Relaxed structures from a DFT study of one triplet O2 molecule in amorphous Sc2O3

They can include metastable forms, forms that only their symmetry keeps from distorting, and reference structures, such as a clean host or a free molecule. Many lattices were held, and may come from another functional. Learned potentials proposed many of the starting structures, and made any amorphous part.

A cell of the film with one added O2 (65 O and 42 Sc atoms, net moment 2 μB), relaxed in r2SCAN+rVV10:
107
Lattice="10.6758 -0.2415 -0.0293 -0.237 10.7032 0.0977 -0.0267 0.1003 10.9111" pbc="T T T"
Sc 8.241 1.537 0.145
Sc 9.009 8.612 0.111
Sc 3.337 2.185 0.162
Sc 6.261 4.065 0.193
O 9.502 10.46 0.428
Sc 8.938 5.38 0.498
Sc 5.537 10.075 0.464
O 2.519 3.896 0.818
O 2.054 7.035 0.924
Sc 6.085 7.109 0.892
O 1.453 1.174 0.973
O 8.075 3.577 1.06
Sc 3.422 5.637 1.257
O -0.057 4.837 1.428
O 9.683 7.115 1.408
O 7.17 8.794 1.404
O 6.497 0.94 1.537
Sc 2.613 10.325 1.49
O 3.672 1.638 2.136
O 5.413 3.881 2.104
O 7.366 5.959 2.09
O 4.301 9.423 2.141
O 8.979 1.29 2.192
Sc 0.072 0.49 2.325
O 4.805 6.637 2.431
Sc 9.529 3.163 2.452
Sc 0.798 6.603 2.451
Sc 2.343 3.143 2.761
O 2.216 5.194 2.909
O 9.174 9.343 2.895
Sc 7.405 10.451 2.922
Sc 5.405 2.042 3.034
Sc 8.472 7.444 3.017
O 1.557 10.293 3.217
O 0.551 2.505 3.298
Sc 5.995 5.315 3.528
Sc 4.173 8.157 3.686
O 2.186 7.476 3.926
O 10.107 6.764 4.055
O 6.882 1.102 4.221
O 9.031 3.597 4.321
O 3.415 3.603 4.41
O 6.471 9.087 4.368
O 10.309 0.253 4.557
O 8.868 10.503 4.717
O 4.37 1.159 4.844
Sc 2.764 5.487 4.843
O 7.547 6.35 4.773
Sc 2.54 0.02 4.911
O 6.056 3.741 4.969
O 4.731 6.387 5.108
Sc 0.177 2.952 5.311
O 0.721 4.898 5.369
Sc 9.29 5.343 5.413
O 3.817 9.294 5.414
Sc 0.808 7.783 5.467
Sc 7.693 2.467 5.569
Sc 5.523 10.562 5.639
O 1.576 1.599 5.867
Sc 4.346 2.856 6.004
Sc 7.366 8.145 5.977
O 0.953 9.61 6.053
O 9.402 1.78 6.342
O 2.273 6.763 6.466
Sc 6.321 5.211 6.599
Sc 10.545 0.007 6.836
O 8.176 4.162 6.816
O 8.732 9.353 6.776
O 10.266 6.466 6.908
Sc 3.92 7.81 6.875
O 6.697 1.129 6.97
O 2.934 4.108 7.111
O 5.922 8.976 7.218
O 7.453 6.715 7.412
Sc 1.147 5.345 7.461
O 5.442 3.722 7.591
Sc 2.059 2.312 7.735
O 0.361 3.511 7.684
O 3.93 1.352 7.752
O 4.917 6.318 7.901
O 1.323 0.426 8.302
Sc 7.568 10.352 8.266
Sc 9.157 2.956 8.377
O 2.973 8.531 8.485
O 9.426 0.726 8.607
Sc 9.138 6.748 8.592
Sc 5.779 1.974 8.722
Sc 4.006 4.815 8.855
Sc 6.219 7.547 8.928
Sc 2.878 10.396 9.038
O 2.041 5.624 9.326
O 7.943 8.636 9.287
O 9.803 5.01 9.504
O 7.398 2.967 9.576
O 1.907 2.595 9.684
O 10.383 7.766 9.745
O 6.825 0.435 9.79
Sc 1.664 7.794 9.977
Sc 0.424 0.973 10.084
O 4.766 3.202 10.058
O 7.395 6.316 10.305
O 10.021 2.489 10.398
O 5.249 8.433 10.406
Sc 0.789 4.207 10.473
O 4.103 0.453 10.575
O 1.724 9.722 10.64
O 4.865 5.7 10.727

A cell of the film with one added O2 (65 O and 42 Sc atoms, net moment 2 μB), relaxed in r2SCAN+rVV10:
107
Lattice="10.6758 -0.2415 -0.0293 -0.237 10.7032 0.0977 -0.0267 0.1003 10.9111" pbc="T T T"
Sc 8.17 1.574 0.042
Sc 3.306 2.11 0.174
Sc 6.242 4.02 0.292
O 9.798 10.151 0.447
Sc 5.595 10.09 0.526
Sc 8.966 5.413 0.585
O 2.558 3.838 0.84
O 1.531 1.093 0.945
O 8.127 3.584 0.986
O 2.146 6.929 0.977
Sc 6.151 7.126 0.967
O 0.005 4.815 1.384
Sc 3.513 5.545 1.356
O 9.776 7.143 1.498
O 7.299 8.798 1.517
Sc 2.672 10.244 1.492
O 6.546 0.974 1.605
O 9.144 1.121 1.777
O 7.448 5.96 2.098
O 4.38 9.374 2.142
O 3.723 1.585 2.157
O 5.408 3.886 2.171
Sc 0.108 0.279 2.312
Sc 9.653 3.046 2.298
Sc 0.869 6.548 2.515
O 4.883 6.605 2.516
Sc 2.366 3.039 2.788
O 2.241 5.093 2.939
Sc 5.419 2.012 3.118
Sc 8.589 7.555 3.065
Sc 7.401 10.445 3.074
O 1.582 10.144 3.191
O 0.599 2.277 3.299
O 9.144 9.514 3.402
O 7.827 2.757 3.501
Sc 6.101 5.304 3.57
O 8.688 1.689 3.729
Sc 4.297 8.158 3.737
O 2.285 7.375 3.949
O 9.545 4.038 4.09
O 10.2 6.845 4.119
O 6.607 0.84 4.376
O 6.267 8.957 4.403
O 3.372 3.513 4.464
O 7.613 6.382 4.743
O 4.216 1.102 4.946
Sc 2.837 5.444 4.851
O 6.008 3.692 5.04
Sc 2.236 10.669 5.002
O 4.831 6.284 5.211
Sc 0.195 2.954 5.275
O 0.809 4.913 5.38
Sc 9.309 5.459 5.474
Sc 0.918 7.742 5.484
O 3.695 9.202 5.492
Sc 7.581 2.298 5.645
Sc 5.34 10.471 5.778
O 1.446 1.486 5.874
O 9.41 1.606 6.047
Sc 7.337 8.156 5.956
O 0.825 9.593 5.98
Sc 4.326 2.808 6.059
O 2.348 6.666 6.512
Sc 6.307 5.16 6.631
O 8.582 9.526 6.596
O 8.219 4.055 6.717
Sc 10.502 -0.023 6.768
Sc 3.971 7.714 6.937
O 6.623 1.103 7.034
O 10.356 6.47 6.953
O 2.933 4.017 7.17
O 5.885 8.911 7.275
O 7.519 6.659 7.38
Sc 1.182 5.274 7.473
O 0.315 3.43 7.551
O 5.438 3.671 7.646
Sc 2.013 2.214 7.729
O 3.904 1.289 7.78
O 4.988 6.257 7.995
Sc 7.586 10.368 8.231
O 1.295 0.333 8.332
Sc 9.168 3.079 8.454
O 3 8.443 8.516
O 9.396 0.814 8.575
Sc 9.188 6.702 8.595
Sc 5.722 1.924 8.784
Sc 4.03 4.749 8.896
Sc 6.306 7.54 8.95
Sc 2.878 10.308 9.064
O 8.063 8.647 9.164
O 2.063 5.555 9.346
O 9.803 4.906 9.436
O 7.359 2.988 9.549
O 1.893 2.579 9.664
O 6.859 0.423 9.82
O 10.445 7.591 9.82
Sc 1.738 7.685 10.034
Sc 0.414 0.958 10.087
O 4.76 3.177 10.125
O 10.037 2.468 10.425
O 7.56 6.475 10.351
O 5.395 8.45 10.445
Sc 0.838 4.192 10.505
O 4.171 0.426 10.558
O 1.859 9.588 10.676
O 4.965 5.694 10.8
Sc 8.992 8.569 10.962

A cell of the film with one added O2 (65 O and 42 Sc atoms, net moment 2 μB), relaxed in r2SCAN+rVV10:
107
Lattice="10.9711 0.2395 -0.0408 0.2362 10.6933 0.0107 -0.0471 0.0091 10.8059" pbc="T T T"
O 4.024 6.973 0.269
Sc 2.316 2.56 0.42
O 7.067 4.137 0.467
O 7.432 7.457 0.475
O 3.792 4.28 0.596
Sc 0.325 5.492 0.716
Sc 5.521 8.15 0.927
Sc 8.338 2.469 0.97
Sc 0.58 10.655 0.996
Sc 8.23 5.657 1.2
O 6.666 1.405 1.308
O 4.021 1.719 1.253
O 1.066 3.83 1.436
Sc 9.131 8.587 1.375
O 2.284 9.401 1.452
Sc 5.377 3.195 1.556
O 1.693 6.749 1.569
O 5.176 9.987 1.736
O 9.752 1.335 1.837
O 9.918 6.724 1.885
O 1.488 1.27 2.042
O 9.307 4.047 2.128
Sc 3.666 5.915 2.054
O 10.717 9.494 2.34
Sc 3.147 0.086 2.487
O 7.908 9.42 2.686
Sc 10.939 2.908 2.755
O 5.213 7.259 2.755
Sc 6.139 0.434 3.121
O 4.667 4.427 3.096
Sc 1.44 8.179 3.072
O 7.703 6.174 3.157
O 6.303 2.627 3.504
Sc 9.61 10.8 3.615
Sc 9.634 5.704 3.792
O 2.816 6.615 3.842
Sc 7.011 8.002 3.838
O 4.28 0.904 4.032
O 2.883 9.38 4.031
Sc 6.474 4.838 4.143
O 2.038 2.506 4.159
O 0.24 6.996 4.341
O 10.191 1.877 4.448
O 0.174 4.218 4.361
O 7.604 0.464 4.589
O 1.631 1.408 4.64
Sc 4.249 7.811 4.606
Sc 4.325 2.876 4.697
O 5.725 9.288 4.692
O 8.336 4.221 4.852
Sc 1.624 5.48 4.992
O 10.564 10.021 5.19
Sc 7.47 2.351 5.359
O 5.958 6.399 5.411
O 8.198 8.291 5.442
O 3.281 4.465 5.666
O 5.831 3.655 5.782
Sc 10.215 8.159 5.756
Sc 3.569 10.533 5.755
Sc 9.971 3.94 6.106
O 9.634 6.11 6.081
Sc 10.873 0.969 6.267
Sc 6.925 9.941 6.327
O 3.529 1.921 6.407
O 3.491 8.252 6.4
O 6.59 1.293 6.846
O 8.976 2.274 6.775
Sc 7.729 6.698 6.798
O 1.933 10.628 6.935
O 0.627 2.589 6.982
Sc 5.095 5.106 7.024
O 1.348 5.535 7.021
O 4.994 10.313 7.2
Sc 2.415 3.478 7.267
O 0.274 7.99 7.543
Sc 2.217 7.368 7.646
O 6.54 8.121 7.599
O 6.929 5.195 7.936
O 8.32 9.998 7.937
Sc 4.867 1.648 7.965
O 9.834 4.409 8.111
O 3.994 6.429 8.237
Sc 4.72 8.586 8.2
O 10.414 0.682 8.264
Sc 8.034 1.253 8.325
O 4.209 3.765 8.321
Sc 10.634 6.229 8.307
O 8.964 7.381 8.43
Sc 10.191 9.47 8.791
Sc 10.853 2.721 8.908
Sc 2.043 10.652 8.937
O 2.872 8.782 9.026
O 1.725 3.656 9.346
Sc 8.154 4.425 9.303
O 3.557 0.915 9.45
O 6.308 1.496 9.418
Sc 7.56 8.533 9.382
Sc 3.267 5.122 9.668
O 1.291 6.369 9.722
O 8.916 2.565 9.813
O 5.701 9.248 9.966
O 0.703 9.379 10.169
O 0.904 1.328 10.291
O 9.5 5.5 10.376
O 8.998 9.539 10.457
Sc 5.175 0.513 10.761
Sc 2.147 8.01 10.788

A cell of the film with one added O2 (65 O and 42 Sc atoms, net moment 2 μB), relaxed in r2SCAN+rVV10:
107
Lattice="10.9711 0.2395 -0.0408 0.2362 10.6933 0.0107 -0.0471 0.0091 10.8059" pbc="T T T"
Sc 2.337 2.493 0.32
O 4.043 6.986 0.286
O 7.061 4.125 0.447
O 7.424 7.458 0.486
O 3.76 4.274 0.605
Sc 0.295 5.51 0.655
Sc 8.34 2.46 0.965
Sc 5.53 8.179 0.95
Sc 0.567 10.62 1.002
O 0.859 3.699 1.198
Sc 8.207 5.647 1.212
O 6.66 1.415 1.319
O 4.011 1.73 1.259
Sc 9.119 8.573 1.392
O 2.279 9.379 1.455
Sc 5.396 3.201 1.553
O 1.698 6.703 1.562
O 5.166 10.012 1.749
O 9.733 1.305 1.83
O 9.919 6.698 1.871
O 1.463 1.245 2.098
Sc 3.712 5.935 2.064
O 9.247 4.021 2.164
O 10.714 9.468 2.351
Sc 3.126 0.087 2.5
O 7.888 9.417 2.69
Sc 10.896 2.827 2.784
O 5.228 7.314 2.775
O 2.318 4.096 2.903
O 4.853 4.511 3.042
Sc 6.129 0.433 3.148
Sc 1.445 8.164 3.07
O 7.73 6.206 3.183
O 6.263 2.562 3.556
O 2.414 3.029 3.592
Sc 9.623 10.792 3.636
Sc 9.652 5.665 3.773
O 2.838 6.652 3.843
Sc 7.017 8.014 3.868
O 4.213 0.916 4.042
O 2.867 9.39 4.043
Sc 6.529 4.862 4.183
O 0.248 6.952 4.329
O 10.275 1.805 4.428
O 0.172 4.18 4.375
O 7.613 0.45 4.612
Sc 4.258 7.832 4.614
Sc 4.376 2.874 4.728
O 5.72 9.33 4.713
O 8.373 4.198 4.849
Sc 1.657 5.454 4.947
O 10.562 9.984 5.201
Sc 7.495 2.34 5.369
O 5.984 6.428 5.425
O 8.203 8.307 5.473
O 3.349 4.508 5.686
Sc 10.227 8.132 5.746
O 5.88 3.68 5.807
Sc 3.598 10.53 5.75
Sc 9.99 3.934 6.119
O 9.633 6.104 6.124
Sc 10.88 0.95 6.243
O 3.513 1.935 6.371
O 3.514 8.256 6.414
Sc 6.93 9.952 6.35
O 8.988 2.265 6.795
Sc 7.73 6.723 6.823
O 6.575 1.306 6.852
O 1.951 10.653 6.88
O 0.638 2.575 6.963
Sc 5.097 5.118 7.028
O 1.351 5.523 6.982
Sc 2.411 3.487 7.239
O 4.986 10.329 7.236
O 0.293 7.989 7.53
Sc 2.228 7.351 7.63
O 6.539 8.137 7.626
Sc 4.846 1.66 7.976
O 6.938 5.219 7.956
O 8.306 10.02 7.971
O 9.857 4.397 8.132
Sc 4.717 8.594 8.222
O 10.463 0.648 8.254
Sc 8.012 1.266 8.335
O 4.212 3.763 8.316
Sc 10.627 6.233 8.259
O 3.994 6.428 8.256
O 8.986 7.424 8.442
Sc 10.179 9.448 8.79
Sc 10.853 2.696 8.894
Sc 2.006 10.633 8.901
O 2.858 8.78 9.019
O 1.747 3.617 9.306
Sc 8.149 4.414 9.305
O 6.278 1.521 9.424
Sc 7.555 8.543 9.41
O 3.508 0.955 9.474
Sc 3.263 5.106 9.663
O 1.29 6.347 9.699
O 8.919 2.546 9.809
O 5.697 9.272 9.983
O 0.691 9.342 10.175
O 0.89 1.282 10.293
O 9.453 5.514 10.377
O 9 9.536 10.48
Sc 5.159 0.529 10.779
Sc 2.152 7.994 10.788

A cell of the film with one added O2 (65 O and 42 Sc atoms, net moment 2 μB), relaxed in r2SCAN+rVV10:
107
Lattice="10.9711 0.2395 -0.0408 0.2362 10.6933 0.0107 -0.0471 0.0091 10.8059" pbc="T T T"
Sc 5.208 0.487 -0.004
O 3.953 6.961 0.269
Sc 2.336 2.565 0.386
O 7.399 7.513 0.474
O 3.805 4.239 0.573
Sc 0.225 5.377 0.728
Sc 5.466 8.136 0.922
Sc 0.548 10.665 1.034
Sc 8.321 2.579 1.087
Sc 8.21 5.741 1.149
O 3.94 1.629 1.239
O 6.649 1.423 1.33
Sc 9.094 8.66 1.377
O 2.23 9.387 1.426
O 1.178 3.801 1.465
O 6.991 4.188 1.631
O 1.631 6.691 1.554
Sc 5.285 3.101 1.726
O 9.901 6.808 1.756
O 5.162 9.952 1.762
O 9.706 1.417 1.923
Sc 3.608 5.856 2.024
O 9.587 4.227 2.056
O 1.425 1.237 2.239
O 10.682 9.538 2.338
Sc 3.336 10.755 2.505
O 5.24 7.185 2.721
O 7.891 9.492 2.719
Sc 10.997 2.901 2.832
Sc 1.408 8.17 3.041
Sc 6.116 0.387 3.189
O 4.539 4.359 3.159
O 7.838 6.307 3.191
O 6.169 2.461 3.634
Sc 9.703 5.671 3.692
Sc 9.6 10.863 3.674
O 2.818 6.631 3.803
Sc 7.028 8.027 3.848
Sc 6.543 4.839 3.92
O 4.126 0.918 4.029
O 2.859 9.347 4.019
O 0.229 6.957 4.279
O 0.297 4.158 4.372
Sc 4.272 7.798 4.537
O 10.155 1.912 4.618
O 7.62 0.488 4.672
Sc 4.338 2.881 4.726
O 8.386 4.18 4.672
O 5.704 9.359 4.667
Sc 1.664 5.489 4.966
O 10.657 9.983 5.125
O 6.001 6.458 5.299
Sc 7.452 2.415 5.4
O 8.223 8.382 5.439
O 3.28 4.451 5.644
O 5.87 3.749 5.7
Sc 10.232 8.145 5.702
Sc 3.643 10.488 5.717
Sc 10.009 3.915 6.051
O 9.633 6.088 6.053
Sc 0.066 0.635 6.272
Sc 6.936 9.987 6.342
O 3.48 1.905 6.384
O 3.571 8.249 6.36
Sc 7.731 6.772 6.707
O 6.557 1.32 6.86
O 0.631 2.518 6.945
Sc 5.102 5.157 6.918
O 2.015 10.569 6.936
O 1.407 5.61 6.98
O 8.631 2.802 7.132
Sc 2.411 3.471 7.227
O 5.003 10.319 7.215
O 0.312 8.059 7.485
Sc 2.263 7.419 7.577
O 6.546 8.136 7.594
O 6.979 5.26 7.758
Sc 4.826 1.644 7.968
O 8.28 10.049 7.956
O 10.185 4.466 8.089
O 10.345 0.733 8.159
O 4.218 3.78 8.234
Sc 10.708 6.338 8.247
O 4 6.443 8.211
Sc 4.737 8.591 8.209
Sc 7.966 1.3 8.4
O 9.015 7.465 8.396
Sc 8.372 4.331 8.844
Sc 10.157 9.494 8.754
Sc 10.897 2.674 8.897
O 2.872 8.757 9.037
Sc 2.079 10.618 8.96
O 1.788 3.587 9.326
O 6.251 1.499 9.438
Sc 7.557 8.544 9.378
O 3.546 0.898 9.45
Sc 3.271 5.116 9.63
O 1.251 6.32 9.719
O 8.891 2.608 9.896
O 5.687 9.249 9.967
O 6.351 4.1 10.058
O 5.794 5.217 10.059
O 0.668 9.401 10.14
O 0.896 1.302 10.326
O 9.337 5.401 10.318
O 8.977 9.588 10.442
Sc 2.065 7.963 10.777

A cell of the film with one added O2 (65 O and 42 Sc atoms, net moment 2 μB), relaxed in r2SCAN+rVV10:
107
Lattice="11.0257 -0.1217 -0.1892 -0.119 10.6188 0.1694 -0.1896 0.1707 10.7749" pbc="T T T"
Sc 10.089 2.721 0.023
O 9.799 8.742 0.036
O 5.39 1.646 0.091
Sc 3.387 0.837 0.346
Sc 2.738 6.418 0.474
O 4.71 7.134 0.522
O 7.468 6.77 0.55
O 4.092 4.789 0.776
O 1.458 7.986 0.816
Sc 5.728 8.842 0.822
Sc 8.948 -0.047 0.882
O 9.43 4.416 0.941
O 6.627 4.062 1.025
O 8.354 1.838 1.356
O 0.079 0.129 1.51
O 0.558 3.091 1.631
Sc 5.669 5.835 1.84
O 10.339 6.715 1.766
Sc 6.274 1.669 1.902
Sc 2.789 3.497 1.855
O 2.583 1.337 2.136
O 2.816 9.587 2.134
O 2.042 5.468 2.246
Sc 0.213 8.715 2.2
O 3.691 8.704 2.251
O 5.735 10.385 2.303
Sc 8.215 3.718 2.401
Sc 8.355 7.225 2.392
O 8.946 9.185 2.524
Sc 0.046 4.94 2.572
O 6.297 7.799 2.579
O 4.647 2.704 2.739
Sc 0.608 1.476 3.01
O 7.383 5.373 3.375
O 4.593 5.461 3.593
O 9.794 3.781 3.654
O 7.179 2.504 3.817
O 1.315 8.194 3.805
O 9.83 0.927 3.922
Sc 3.415 1.52 4.047
O 1.933 3.074 3.986
Sc 2.567 6.327 3.996
Sc 5.581 9.115 3.955
Sc 5.629 3.778 4.199
O 9.143 7.377 4.242
O 0.705 5.595 4.529
Sc 8.966 9.721 4.465
O 1.705 0.482 4.649
O 3.941 7.86 4.6
O 4.327 10.478 4.861
Sc 9.067 2.476 4.995
O 7.04 10.011 5.131
Sc 0.007 7.384 5.238
Sc 8.151 6.052 5.325
O 4.713 2.401 5.413
Sc 2.551 9.282 5.356
Sc 4.969 6.351 5.579
O 6.679 7.374 5.63
O 10.539 9.269 5.606
Sc 1.181 3.95 5.72
Sc 6.112 0.91 5.827
O 3.106 5.159 5.861
O 5.909 4.601 6.13
O 10.711 2.423 6.192
O 1.69 7.683 6.337
O 8.647 4.41 6.464
Sc 1.126 0.924 6.613
O 7.837 1.875 6.725
O 9.819 6.744 6.667
Sc 4.042 3.521 7.012
O 2.246 2.652 7.102
Sc 6.345 8.638 7.239
O 2.376 10.137 7.248
O 4.542 7.229 7.294
Sc 10.133 8.694 7.442
O 0.875 5.076 7.518
Sc 2.476 6.369 7.51
Sc 7.043 3.701 7.646
O 5.607 10.464 7.582
O 10.694 0.174 7.763
Sc 9.938 5.106 7.885
O 8.233 8.92 7.906
Sc 9.585 1.836 7.985
O 5.409 2.549 8.301
O 3.551 4.76 8.637
O 8.485 3.65 9.095
O 6.158 5.064 9.148
O 0.427 8.605 9.127
Sc 2.494 9.333 9.053
O -0.145 3.186 9.187
Sc 1.668 3.925 9.188
Sc 4.841 6.666 9.237
O 6.078 8.162 9.179
Sc 5.792 0.587 9.274
O 9.126 6.438 9.328
O 2.879 7.344 9.29
Sc 7.964 8.267 9.8
O 1.858 0.296 9.89
O 9.468 1.059 9.921
Sc 4.81 3.71 10.193
Sc -0.132 10.424 10.161
O 0.98 5.581 10.301
O 4.204 10.076 10.254
Sc 7.771 5.174 10.386
O 2.8 2.907 10.578
Sc -0.255 7.199 10.604
O 7.039 10.09 10.66

A cell of the film with one added O2 (65 O and 42 Sc atoms, net moment 2 μB), relaxed in r2SCAN+rVV10:
107
Lattice="11.0257 -0.1217 -0.1892 -0.119 10.6188 0.1694 -0.1896 0.1707 10.7749" pbc="T T T"
Sc 10.064 2.68 0.026
O 3.104 2.876 0
O 9.711 8.722 0.03
O 5.426 1.648 0.071
O 4.455 5.319 0.266
Sc 3.429 0.822 0.421
Sc 2.759 6.619 0.545
O 7.405 6.677 0.614
O 1.413 8.132 0.814
Sc 8.926 -0.075 0.858
O 9.447 4.404 0.943
Sc 5.574 8.937 0.869
O 6.618 3.98 1.071
O 0.041 0.147 1.449
O 8.357 1.792 1.399
O 4.287 7.553 1.431
O 0.589 3.062 1.5
O 10.393 6.714 1.797
Sc 6.238 1.709 1.901
Sc 5.677 6.029 1.877
Sc 2.755 3.397 1.971
O 2.616 1.227 2.187
O 2.162 5.41 2.172
Sc 0.242 8.762 2.248
O 5.398 10.433 2.253
Sc 8.247 3.728 2.411
Sc 8.422 7.241 2.421
Sc 0.114 4.894 2.532
O 9.075 9.208 2.55
O 6.499 7.954 2.613
O 4.614 2.731 2.778
Sc 0.633 1.429 2.922
O 7.45 5.402 3.413
O 9.876 3.736 3.634
O 4.659 5.465 3.576
O 7.248 2.512 3.792
O 1.776 3.103 3.78
O 1.386 8.196 3.793
Sc 2.634 6.376 3.901
Sc 5.529 9.174 3.917
O 9.974 0.89 4.09
Sc 5.721 3.798 4.162
Sc 3.342 1.574 4.263
O 9.177 7.429 4.296
O 1.675 0.33 4.462
O 0.766 5.624 4.453
Sc 8.986 9.689 4.478
O 4.006 7.876 4.552
Sc 9.102 2.48 5.01
O 7.06 10.073 4.974
O 4.31 10.502 4.954
Sc 0.073 7.373 5.251
Sc 2.603 9.255 5.313
O 4.924 2.391 5.385
Sc 8.18 6.083 5.367
Sc 4.998 6.344 5.543
Sc 1.166 3.92 5.617
O 6.703 7.374 5.719
O 10.583 9.278 5.692
Sc 6.181 0.867 5.841
O 3.135 5.142 5.804
O 2.436 2.42 6.134
O 5.933 4.607 6.105
O 10.742 2.415 6.248
Sc 0.79 0.68 6.28
O 1.764 7.629 6.306
O 8.703 4.402 6.449
O 7.897 1.846 6.716
O 9.898 6.71 6.689
Sc 4.045 3.467 6.879
O 2.205 10.109 7.2
O 4.539 7.124 7.303
Sc 6.215 8.524 7.368
O 0.943 4.955 7.536
Sc 2.497 6.305 7.482
Sc 10.042 8.636 7.511
Sc 7.077 3.69 7.608
O 5.625 10.404 7.595
O 10.61 0.117 7.769
Sc 9.982 5.058 7.919
Sc 9.621 1.843 8.004
O 8.118 8.79 7.97
O 5.501 2.548 8.276
O 3.275 1.445 8.41
O 2.167 2.031 8.36
O 3.525 4.622 8.554
Sc 2.439 9.341 9.044
O 8.519 3.622 9.081
O 6.236 5.013 9.068
O 0.393 8.574 9.128
O -0.109 3.224 9.241
Sc 4.799 6.469 9.229
Sc 5.8 0.589 9.267
O 2.924 7.36 9.326
O 9.106 6.411 9.361
O 5.92 8.069 9.351
Sc 1.655 4.071 9.453
O 9.443 1.044 9.913
Sc 7.857 8.214 9.876
O 1.832 0.183 10.089
Sc 4.885 3.703 10.147
O 4.186 10.091 10.225
Sc -0.158 10.384 10.188
Sc 7.77 5.122 10.398
O 0.948 5.681 10.372
Sc 10.721 7.111 10.466
O 6.992 10.079 10.689

A cell of the film with one added O2 (65 O and 42 Sc atoms, net moment 2 μB), relaxed in r2SCAN+rVV10:
107
Lattice="11.0257 -0.1217 -0.1892 -0.119 10.6188 0.1694 -0.1896 0.1707 10.7749" pbc="T T T"
Sc 10.209 2.72 0.012
O 9.714 8.746 0.014
O 5.169 1.584 0.218
Sc 3.216 0.83 0.346
O 4.452 5.296 0.29
Sc 2.759 6.604 0.551
O 7.437 6.64 0.61
O 1.462 8.177 0.735
O 9.432 4.387 0.929
Sc 5.506 8.927 0.903
O 7.572 1.541 0.972
O 6.592 3.974 1.039
Sc 8.921 10.52 1.015
O 0.246 0.082 1.335
O 0.66 3.144 1.539
O 4.28 7.503 1.482
O 10.427 6.733 1.749
O 9.465 1.774 1.787
Sc 5.694 6.016 1.91
Sc 2.691 3.408 1.99
Sc 5.798 1.569 2.138
O 2.608 1.261 2.196
O 2.136 5.427 2.201
Sc 0.321 8.765 2.212
Sc 8.471 7.297 2.348
Sc 8.25 3.577 2.373
O 5.275 10.282 2.368
Sc 0.07 4.935 2.563
O 6.539 7.936 2.612
O 9.19 9.254 2.57
Sc 0.543 1.445 2.902
O 4.477 2.819 2.927
O 7.363 5.27 3.394
O 4.651 5.474 3.616
O 7.161 2.389 3.689
O 9.788 3.809 3.664
O 1.386 8.173 3.783
O 1.724 3.053 3.874
Sc 2.611 6.37 3.924
Sc 5.558 9.061 4.019
Sc 5.748 3.832 4.207
O 9.14 7.383 4.232
O 10.036 0.894 4.308
Sc 3.256 1.613 4.38
O 1.642 0.328 4.454
O 0.747 5.606 4.478
Sc 8.996 9.718 4.506
O 3.971 7.86 4.587
O 7.07 10.078 5.016
O 4.318 10.505 4.982
Sc 9.081 2.539 5.064
Sc 0.038 7.364 5.235
Sc 8.086 6.084 5.285
Sc 2.574 9.265 5.303
O 4.919 2.399 5.444
Sc 4.937 6.324 5.581
O 6.609 7.429 5.646
Sc 1.183 3.917 5.683
O 10.565 9.222 5.681
O 3.101 5.109 5.84
Sc 6.129 0.833 5.882
O 5.934 4.63 6.133
Sc 0.733 0.693 6.267
O 10.7 2.505 6.299
O 8.617 4.422 6.344
O 1.738 7.607 6.291
O 2.4 2.381 6.369
O 9.796 6.74 6.628
O 7.846 1.878 6.736
Sc 4.012 3.426 6.947
O 2.176 10.116 7.139
O 4.509 7.119 7.33
Sc 6.167 8.517 7.395
Sc 2.468 6.318 7.5
Sc 9.982 8.634 7.501
Sc 7.063 3.673 7.595
O 0.887 4.999 7.569
O 10.508 0.097 7.711
O 5.597 10.398 7.676
Sc 9.918 5.127 7.81
Sc 9.628 1.865 8.014
O 8.062 8.776 7.972
O 5.387 2.501 8.359
O 3.509 4.624 8.57
O 8.698 3.742 8.906
Sc 2.448 9.352 8.947
O 6.243 4.945 9.086
O 0.384 8.586 9.079
Sc 4.784 6.412 9.241
O 0.091 2.951 9.276
O 9.109 6.455 9.331
O 2.91 7.334 9.335
Sc 5.747 0.606 9.353
Sc 1.647 4.084 9.43
O 5.891 8.02 9.37
O 1.824 0.365 9.709
O 9.429 1.054 9.918
Sc 7.82 8.233 9.889
Sc -0.125 10.412 10.112
Sc 4.86 3.653 10.198
O 4.108 10.083 10.24
Sc 7.813 5.125 10.366
O 0.911 5.653 10.396
Sc 10.735 7.132 10.417
O 7.467 2.432 10.618
O 6.972 10.017 10.744
O 2.845 3.072 10.763
